When the (100) surface of tetragonal intermetallic MgAuCu2 (No. 139) (t_film = 7.7 Å) is calculated with HSE06, the computed band gap E_g is 0.0 eV.
We ran r²SCAN on the neutral Cu vacancy (VCu) (site 2 of 2) in hexagonal intermetallic AuCu6In (No. 187) (24 atoms per supercell) and found that its average nearest-neighbor outward relaxation at the defect site is -0.014 Å and its max. displacement of host atoms is 0.159 Å.
We ran PBEsol on In5NP2As2 (Cm) and found that its formation enthalpy is -0.1 eV per atom.
When the neutral Sn self-interstitial (Sn(i)) in monoclinic lead tin sulfide Pb3SnS4 (No. 6) (32-atom supercell, elemental reference states) is calculated with LDA (remark: doubtful: it includes the strain energy of another functional's geometry), the E_f is 1.5 eV.
We ran HSE06 on a neutral Mo vacancy (site 5 of 7) in W2Mo13 (P-1) (30-atom cell, Mo-rich) (remark: doubtful: it includes the strain energy of another functional's geometry) and found that its E_f is 3.9 eV.
When the neutral vanadium vacancy (Vac(V)) in a sheet of VPO5 (28 atoms per supercell) is calculated with r²SCAN+D3(BJ) (remark: doubtful), the valence band maximum below the vacuum level is 8.3 eV.
When the (11-20) surface of rhombohedral hafnium zirconium vanadium nitride Hf2ZrVN4 (No. 160) (t_film = 4.7 Å) is calculated with r²SCAN, the density of states N(E) averaged over approximately E_F ± 0.2 eV is 0.386 states/eV per atom.
When the (100) surface of tetragonal intermetallic Au4Cu (No. 87) (t_film = 12.8 Å) is calculated with EAM (force field), the γ_surf is 1.7 J m⁻². Measurements on Cu0.2Au0.8 (alloy) find a mean surface energy of 1.14 J/m² (1123 K).
We ran LDA+U on the (0001) surface of Mg3V2O8 (R-3m) (9.1 Å film) (remark: doubtful: it includes the strain energy of another functional's geometry) and found that its γ_surf is 1.8 J m⁻².
When F substituting for O (site 3 of 3) in Hf3VO8 (C2/m) (1 in 32) is calculated with r²SCAN, the unit cell dimension a is 9.500 Å, the length of lattice vector b is 6.342 Å, the unit cell dimension c is 4.765 Å, the mean dopant–neighbour distance over the 3 closest atoms is 2.238 Å and the relative change in volume per atom is 0.850 %.
We ran PBEsol on rhombohedral Sc4SbAs3O12 (No. 160) and found that its one-third of the trace of the high-frequency dielectric tensor is 4.255, its static refractive index n(0) averaged over directions is 2.063 and its Δn (n_e − n_o) is -0.134.
When neutral antisite Bi on the I sublattice (BiI) in a sheet of Bi2O2BrI (24 atoms per supercell) is calculated with PBEsol (remark: doubtful), the work function is 5.6 eV.
When substitutional Ni on the Cu site (NiCu) in monoclinic intermetallic Sr3Cu2Ga7 (No. 12) (1 out of 6) is calculated with PBEsol, the density of states N(E) averaged over approximately E_F ± 0.4 eV is 0.409 states/eV per atom.
We ran PBEsol on MoAu4 (I4/m) and found that its mean atomic volume is 17 Å^3/atom.
We ran r²SCAN on substitutional Ni on the Au site (NiAu) in tetragonal intermetallic Pd2AuIn (No. 123) (1 out of 8) and found that its unit cell dimension a is 4.126 Å, its unit cell dimension c is 3.859 Å, its mean dopant–neighbour distance over the 12 closest atoms is 2.800 Å and its relative change in volume per atom is -1.148 %.
When the (10-10) surface of trigonal intermetallic FeCo3Pd2 (No. 164) (t_film = 9.0 Å) is calculated with HSE06, the density of states N(E) averaged over approximately E_F ± 0.2 eV is 0.281 states/eV per atom, the spin polarization near the Fermi level is -15.72 % and the max. atomic spin moment m_s is 3.204 μ_B.